At the PBEsol level, MoTa (100) (space group Cmmm) (9.6 Å film) shows a surface energy of 3.56 J/m2.
According to SevenNet-0 (machine-learned potential), Zn2MgO3 (space group Cm) has a volume of 12.3 Å³/atom.
According to PBE, a neutral N vacancy in rock-salt InN (space group Fm-3m) (32-atom cell) (remark: doubtful) has a density of states within about 0.4 eV of the Fermi level of 0.086 states/eV per atom.
According to PBE+D3, the (11-20) surface of wurtzite GaAs (space group P63mc) (8.0 Å film) (remark: doubtful: it includes the strain energy of another functional's geometry) has a surface energy of 0.67 J/m2. When GaAs (zinc-blende, F-43m) is measured, the surface energy is 0.86 J/m² ((110) face).
According to PBE, As_O (site 2 of 2) in SiO2 (space group P6322) (1 in 24) has a net spin moment of the cell of 1 μB and a largest spin moment on one atom of 0.298 μB.
According to PBE, Ni3CoO6 (space group R3) has a formation energy of -0.84 eV/atom.
According to PBE, Ge2STe (space group Pm) (under +0.8% of biaxial strain in the (001) plane (on the ordered crystal's own axes)) has a lattice constant a of 4.384 Å, a lattice constant b of 4.039 Å and a lattice constant c of 6.051 Å.
According to SevenNet-0 (machine-learned potential), CrTiO4 (space group Cmmm) has a lowest optical phonon at the zone centre (negative if imaginary) of -108.6 cm⁻¹.
According to LDA, rutile VO2 (100) (4.5 Å film) has a surface energy of 1.24 J/m2.
At the PBE level, SnTiHf2O8 (space group Immm) (remark: doubtful: it includes the strain energy of another functional's geometry) shows a formation energy of -2.89 eV/atom.
According to LDA, the (100) surface of PbSnSTe (space group Pmmn) (8.7 Å film) has an ionization energy of 4.48 eV.
According to LDA, FeZr6S2 (space group P-62m) has a density of states within about 0.4 eV of the Fermi level of 0.795 states/eV per atom.
At the PBE+D3(BJ) level, a nanosheet of GeSiP2 (space group Cm) (2 layers) (remark: doubtful) shows an ionization energy of 4.94 eV.
According to revPBE+D3(BJ), SnCs2I6 double perovskite (111) (13.9 Å film) has a theoretical smallest direct gap of 0.218 eV.
According to r2SCAN, neutral V_S in wurtzite CdS (space group P63mc) (36-atom cell, S-rich) (remark: doubtful: it includes the strain energy of another functional's geometry) has a formation energy of 2.69 eV.
At the PET-OMAD-S (machine-learned potential) level, Pb3S2Se (space group Immm) shows a shear modulus (Hill average) of 24.03 GPa, a Young's modulus (Hill average) of 62.40 GPa, a Poisson's ratio (Hill average) of 0.298, a longitudinal speed of sound in a polycrystal of 3.244 km/s, a transverse speed of sound in a polycrystal of 1.739 km/s and an elastic Debye temperature of 193.6 K.
At the PBE level, Cu_Zn in ZnCdMg2O4 (space group R3m) (1 in 4) shows a net spin moment of the cell of 0.998 μB and a largest spin moment on one atom of 0.576 μB.
According to HSE06@PBE, Ca2NH (10-10) (space group P-3m1) (9.0 Å film) has a theoretical smallest direct gap of 2.270 eV.
At the WC level, TaNb2Sb (space group Ama2) shows a density of states within about 0.4 eV of the Fermi level of 0.551 states/eV per atom.
According to PBEsol, MnRhS4 (010) (space group P21/c) (11.0 Å film) (remark: doubtful: the gap is so narrow that the bands may be crossed or inverted) has a theoretical band gap of 0.11 eV.
According to PBE, Ag_Ni in CuAl2-type NiZr2 (25% Ag) has a lattice constant a of 6.614 Å, a lattice constant c of 5.271 Å, a mean distance from the doped site to its 10 nearest neighbours of 2.834 Å and a change in volume per atom of 4.143 %.
According to LDA, PdMnTe2 (10-10) (space group P-3m1) (10.7 Å film) has a work function of 4.98 eV.
According to HSEsol, diamond cubic Si (111) (space group Fd-3m) (18.8 Å film, hydrogen-capped) has a theoretical band gap of 1.37 eV. Experiment gives bulk Si (diamond structure, Fd-3m) a band gap of 1.1 eV (0 K).
According to LDA, trigonal Ti2C (space group R-3m) (remark: doubtful: it includes the strain energy of another functional's geometry) has a formation energy of -0.69 eV/atom.